Computed values

With DFT (r2SCAN), we obtain for Lu-doped, O-deficient tetragonal ZrO2 (P42/nmc) with Lu on 6.25% of cation sites and compensating vacancies on 1.56% of O sites (clamped to the polar phase's (111) plane at 0% biaxial strain, in its own lowest orientation, one quasi-random Zr30Lu2O63 cell) (remark: not checked against measurements) an average ion-clamped dielectric constant ε∞ of 5.00.